Simulation summary

| compound | space group | system | functional | result | experiment |
|---|---|---|---|---|---|
| Au3Ag8 | C2/m | - | r²SCAN+rVV10 | crystal density 12.91 g/cc; energy relative to the most stable decomposition products 1 meV atom⁻¹; cohesive energy 3.40 eV per atom; electronic density of states at the Fermi level N(E_F) 0.25 per eV per atom | - |
| Bi4NbTi4 | I4/m | - | r²SCAN | crystal density 8.84 g/cc; energy relative to the most stable decomposition products -24 meV atom⁻¹; cohesive energy 4.06 eV per atom; electronic density of states at the Fermi level N(E_F) 0.66 per eV per atom | - |
| CaHfP2O8 | C2/m | - | r²SCAN | crystal density 4.33 g/cc; energy relative to the most stable decomposition products 35 meV atom⁻¹; cohesive energy 6.21 eV per atom | - |
| NiBe (nickel beryllide) | Pm-3m | - | r²SCAN | crystal density 6.48 g/cc; cohesive energy 4.69 eV per atom; electronic density of states at the Fermi level N(E_F) 0.535 per eV per atom | density = 6.25 g/cm³ (B2) |
| NiCoAs2S2 | P21 | - | r²SCAN | crystal density 6.16 g/cc; energy relative to the most stable decomposition products 14 meV atom⁻¹; cohesive energy 3.92 eV per atom; electronic density of states at the Fermi level N(E_F) 0.21 per eV per atom | - |
| CdAg3 | P4/mmm | - | r²SCAN | crystal density 10.04 g/cc; energy relative to the most stable decomposition products 28 meV atom⁻¹; electronic density of states at the Fermi level N(E_F) 0.27 per eV per atom | - |
| Ba24Cr7O48Se | Cm | - | r²SCAN | crystal density 4.62 g/cc; energy relative to the most stable decomposition products 18 meV atom⁻¹; cohesive energy 5.23 eV per atom | - |
| LiTl2As | R3m | - | r²SCAN | crystal density 7.64 g/cc; energy relative to the most stable decomposition products 13 meV atom⁻¹; cohesive energy 2.43 eV per atom; electronic density of states at the Fermi level N(E_F) 0.17 per eV per atom | - |
| In2CaF8 | C2/m | - | r²SCAN+rVV10 | crystal density 4.46 g/cc; energy relative to the most stable decomposition products 44 meV atom⁻¹; cohesive energy 4.52 eV per atom | - |
| Ca2CuO2Cl2 (calcium copper oxychloride) | I4/mmm | - | r²SCAN | crystal density 3.63 g/cc; energy relative to the most stable decomposition products 0 meV atom⁻¹; cohesive energy 4.67 eV per atom | - |
| ScTaC2 | R-3m | - | r²SCAN | crystal density 8.87 g/cc; energy relative to the most stable decomposition products -38 meV atom⁻¹; cohesive energy 7.63 eV per atom; electronic density of states at the Fermi level N(E_F) 0.12 per eV per atom | - |
| UH2Br2 | C2/m | - | r²SCAN+rVV10 | crystal density 7.40 g/cc; energy relative to the most stable decomposition products 43 meV atom⁻¹; cohesive energy 3.78 eV per atom | - |
| InAu5Cu2 | P4/mmm | - | r²SCAN | crystal density 15.48 g/cc; energy relative to the most stable decomposition products 11 meV atom⁻¹; cohesive energy 3.51 eV per atom; electronic density of states at the Fermi level N(E_F) 0.31 per eV per atom | - |
| Nb12Sr14O42N | P-1 | ISPIN = 1 | r²SCAN | crystal density 5.57 g/cc; cohesive energy 6.41 eV per atom; electronic density of states at the Fermi level N(E_F) 0.101 per eV per atom | - |
| Ta16AlBa7O48 | P1 | - | GGA-PBEsol | crystal density 7.09 g/cc; energy relative to the most stable decomposition products 55 meV atom⁻¹ | - |
| Ca3In2As4 | Pnnm | - | r²SCAN | crystal density 4.63 g/cc; energy relative to the most stable decomposition products -17 meV atom⁻¹; cohesive energy 3.54 eV per atom | Ca3In2As4 (orthorhombic): density = 4.69 g/cm³ (calculated from X-ray cell) |
| triclinic bismuth niobate | - | - | r²SCAN | crystal density 7.36 g/cc; energy relative to the most stable decomposition products 7 meV atom⁻¹; cohesive energy 5.62 eV per atom | BiNbO4 (phase not stated): density = 7.297 g/cm³ (from XRD lattice parameters) |
| Cu2Y3 | Cmmm | - | r²SCAN | crystal density 5.41 g/cc; energy relative to the most stable decomposition products 35 meV atom⁻¹; cohesive energy 4.20 eV per atom; electronic density of states at the Fermi level N(E_F) 0.82 per eV per atom | - |
| AlAgTeS | Cc | - | r²SCAN+rVV10 | crystal density 4.85 g/cc; energy relative to the most stable decomposition products 61 meV atom⁻¹; cohesive energy 3.74 eV per atom | - |
| Zn2IrTi | Fm-3m | - | r²SCAN | crystal density 11.04 g/cc; energy relative to the most stable decomposition products 120 meV atom⁻¹; cohesive energy 4.11 eV per atom; electronic density of states at the Fermi level N(E_F) 0.38 per eV per atom | - |
| Gd2CuO4 | I4/mmm | - | r²SCAN | crystal density 8.22 g/cc; energy relative to the most stable decomposition products 3 meV atom⁻¹; cohesive energy 6.20 eV per atom | - |
| Au2Pt2Mg7 | Imm2 | - | r²SCAN | crystal density 7.93 g/cc; energy relative to the most stable decomposition products 14 meV atom⁻¹; cohesive energy 3.39 eV per atom; electronic density of states at the Fermi level N(E_F) 0.30 per eV per atom | - |
| Sn5Ir6B2 | P-62m | - | r²SCAN | crystal density 13.69 g/cc; energy relative to the most stable decomposition products -3 meV atom⁻¹; cohesive energy 5.80 eV per atom; electronic density of states at the Fermi level N(E_F) 0.19 per eV per atom | - |
| CrMo4 | I4/m | - | r²SCAN | crystal density 9.64 g/cc; energy relative to the most stable decomposition products 97 meV atom⁻¹; cohesive energy 5.10 eV per atom; electronic density of states at the Fermi level N(E_F) 0.40 per eV per atom | - |
| RuGdO4 | C2/c | - | r²SCAN | crystal density 7.27 g/cc; energy relative to the most stable decomposition products 52 meV atom⁻¹; cohesive energy 5.81 eV per atom | - |
| Cd2TeO5 | C2/c | - | r²SCAN | crystal density 6.99 g/cc; energy relative to the most stable decomposition products 13 meV atom⁻¹; cohesive energy 3.58 eV per atom | - |
| TaTiN | P4/nmm | - | r²SCAN | crystal density 10.62 g/cc; energy relative to the most stable decomposition products 58 meV atom⁻¹; cohesive energy 7.06 eV per atom; electronic density of states at the Fermi level N(E_F) 0.40 per eV per atom | - |
| ZrCaGe2O7 | C2/c | - | r²SCAN | crystal density 4.33 g/cc; energy relative to the most stable decomposition products 25 meV atom⁻¹; cohesive energy 5.88 eV per atom | - |
| Zr2Rh6H | Fm-3m | - | r²SCAN | crystal density 10.80 g/cc; energy relative to the most stable decomposition products -3 meV atom⁻¹; cohesive energy 5.86 eV per atom; electronic density of states at the Fermi level N(E_F) 0.54 per eV per atom | - |
| In4NiSr | Cmcm | - | r²SCAN | crystal density 7.14 g/cc; energy relative to the most stable decomposition products 16 meV atom⁻¹; cohesive energy 3.07 eV per atom; electronic density of states at the Fermi level N(E_F) 0.37 per eV per atom | - |
| Sc16CuGe7Se32 | P-43m | - | HSEsol | crystal density 4.61 g/cc; energy relative to the most stable decomposition products 86 meV atom⁻¹ | - |
| SmNi3Zn9 | C2/m | - | r²SCAN | crystal density 8.23 g/cc; energy relative to the most stable decomposition products 14 meV atom⁻¹; electronic density of states at the Fermi level N(E_F) 0.45 per eV per atom | - |